Calculated properties

Within PET-OMat-S (machine-learned potential), LiInSb [P-3m1, no. 164] is found to have an energy of formation of -0.32 eV/atom.
Within WC, MgZnGeSe₂S₂ [C2, no. 5] is found to have an energy of formation of -0.74 eV/atom.
Within PBEsol, CaCu₂SeS [C2/m, no. 12] is found to have an energy of formation of -0.92 eV/atom.
Within r2SCAN, Cs2CaMgBi2 [P-4m2] is found to have an energy of formation of -0.78 eV/atom.
Within r2SCAN, Ba₂SH₂ [P-3m1, no. 164] is found to have an energy of formation of -1.34 eV/atom.
Within SevenNet-0 (machine-learned potential), Cu2NiSiSe4 [Fmm2] is found to have an energy of formation of -0.26 eV/atom.
CaAg2In [Fm-3m] was studied in LDA (remark: doubtful: it includes the strain energy of another functional's geometry), where its energy of formation equals -0.32 eV/atom.
Within PBEsol, VTa₂Nb₂ [C2/m, no. 12] is found to have an energy of formation of 0.05 eV/atom.